- AuBe5-type HfNi<sub>5</sub>, (111) face, Ni termination above Ni and Hf: r2SCAN meta-GGA work function 4.71 eV
- YbPb in P4/mmm, No. 123, (101) face, YbPb termination above YbPb: r2SCAN meta-GGA work function 3.64 eV
- Sc2IrPt in P4/mmm, (100) surface, ending in 2 Sc over IrPt: r2SCAN meta-GGA work function 3.73 eV
- Ca3Rh4Al12 in P63/mmc, (0001) surface, ending in 3 Al over Rh4Al2: r2SCAN meta-GGA work function 4.46 eV